Computed values

- gaseous SiBr2I, name: dibromoiodosilyl radical: ωB97M-V//ωB97X-D3(BJ) Si 3s AO contribution to the excess-electron MO (optimized anion) 26 %, Si 3p AO contribution to the excess-electron MO (optimized anion) 26 %, Br 4p AO contribution to the excess-electron MO (optimized anion) 26 %, I 5p AO contribution to the excess-electron MO (optimized anion) 21 %, r.m.s. radius of the attached electron's orbital in the geometry-optimised anion 2.3 Å
- gaseous SiClBrI, name: bromochloroiodosilyl radical: ωB97M-V//ωB97X-D3(BJ) Si 3s AO contribution to the excess-electron MO (optimized anion) 26 %, Si 3p AO contribution to the excess-electron MO (optimized anion) 26 %, I 5p AO contribution to the excess-electron MO (optimized anion) 22 %, Br 4p AO contribution to the excess-electron MO (optimized anion) 14 %, Cl 3p AO contribution to the excess-electron MO (optimized anion) 9 %, r.m.s. radius of the attached electron's orbital in the geometry-optimised anion 2.2 Å
- gaseous SiBr3I, name: tribromoiodosilane: ωB97M-V//ωB97X-D3(BJ) Si 3s AO contribution to the excess-electron MO (optimized anion) 29 %, I 5p AO contribution to the excess-electron MO (optimized anion) 27 %, Br 4p AO contribution to the excess-electron MO (optimized anion) 26 %, Si 3p AO contribution to the excess-electron MO (optimized anion) 13 %, r.m.s. radius of the attached electron's orbital in the geometry-optimised anion 2.5 Å
- gaseous SiCl2Br, name: bromodichlorosilyl radical: ωB97M-V//ωB97X-D3(BJ) Si 3s AO contribution to the excess-electron MO (optimized anion) 31 %, Si 3p AO contribution to the excess-electron MO (optimized anion) 27 %, Cl 3p AO contribution to the excess-electron MO (optimized anion) 22 %, Br 4p AO contribution to the excess-electron MO (optimized anion) 17 %, r.m.s. radius of the attached electron's orbital in the geometry-optimised anion 2.1 Å